Computed values

Task: estimate the r²SCAN+rVV10 result for Na<sub>2</sub>Zn<sub>3</sub>S<sub>4</sub> [Ibam, No. 72].
Answer: formation energy per atom -1.00 eV/atom

Q: What does r²SCAN give for CsLiSO4 [F-43m]?
A: The formation energy per atom is -2.02 eV/atom.